Computed values

According to SCAN, orthorhombic BiVO4 (Cmcm) has a median optical transition energy E_med of 6.229 eV.

At the r2SCAN level, monoclinic Bi2Te3 (P2_1/m) shows a median optical transition energy E_med of 2.423 eV.

According to rMGGAC, KNbO3 (Pm-3m) has a median optical transition energy E_med of 5.712 eV.

At the SOGGA level, cubic Ti4Rh4AsP3 (P-43m) shows a median optical transition energy E_med of 3.414 eV.